DFT-PBEsol gives Tl₃BiSe₃ (space group R3m, #160) a Debye temperature from elastic constants of 108.0 K.
DFT-PBEsol gives LuMoO₄Br (space group P1̄, #2) (-0.8% [001] uniaxial strain) an average volume per atom of 16.9 Å3/atom.
DFT-PBEsol gives Pb₄SnSTe₄ (space group R3̄m, #166) (biaxial ε∥ = -1%, (101̄0) plane) a strain energy Es of 1.501 meV/atom and a mean in-plane stress σ∥ (positive = tensile) of -0.776 GPa.
hybrid DFT (HSE06) gives Be₂HgZn₃O₆ (space group P3m1, #156) an average volume per atom of 10.9 Å3/atom.
rVV10 predicts that CsTaOBrCl3 (space group P1) has a heat of formation of -2.04 eV atom⁻¹.
DFT (r2SCAN) predicts that CsRbThSrS₄ (space group P2/m, #10) (remark: without LO-TO splitting) has a highest optical phonon frequency at Γ of 288 cm⁻¹.
DFT (r2SCAN) predicts that Ra₃SrSe₄ (space group Cmmm, #65) has a minimum optical phonon frequency ω_min at the Γ point (imaginary modes negative) of 44.60 cm⁻¹, an orientationally averaged electronic relative permittivity εr,∞ of 4.658 and a static refractive index n(0) averaged over directions of 2.158.
DFT-PBEsol gives Lu₂In₂S (space group R3̄m, #166) an average volume per atom of 23.7 Å3/atom.